Calculated properties

According to HISS, tetragonal LaCu2SnGe (lanthanum copper tin germanide) (space group I4mm, #107) has a V/N of 19.9 Å^3/atom.